DFT results

We ran BLYP on Ni3Ga (I4/mmm) and found that its electronic DOS in a window of about ±0.2 eV centered on the Fermi energy is 1.228 states/eV per atom and its mean Fermi speed is 1.947 10⁵ m/s.
We ran OFR2 on Pb5Se4Te (R-3m, no. 166) (remark: doubtful) and found that its harmonic average of the effective mass of holes over crystal directions is 0.142 m₀.